## Mg4AuHg (space group Pmc2_1, No. 26)
DFT (r2SCAN) results
formation energy from the elements: -0.37 eV/atom

## Bi2CdHfO6 (space group R3, No. 146)
hybrid DFT (HSE06) results
formation energy from the elements: -1.82 eV/atom

## Pb4SCl6 (space group Imm2, No. 44)
r²SCAN+rVV10 results
formation energy from the elements: -1.29 eV/atom

## SrZr(BO3)2 (space group R-3, No. 148)
DFT (r2SCAN) results
formation energy from the elements: -3.17 eV/atom

## Li2PdN (space group P6/mmm, No. 191)
DFT (r2SCAN) results
formation energy from the elements: -0.24 eV/atom

## Zr2Ir (space group I4/mcm, No. 140)
DFT-LDA results
formation energy from the elements: -0.67 eV/atom

## Rb2K2BeAs2 (space group R-3m, No. 166)
DFT (r2SCAN) results
formation energy from the elements: -0.55 eV/atom

## zinc tin nitride (ZnSnN2) (space group Pmc2_1, No. 26)
r²SCAN+rVV10 results
formation energy from the elements: -0.15 eV/atom